Computed values

- (010) Ca₆SeTe₅ surface (space group C2/m), 6.6 Å film: HSE06 EA 2.76 eV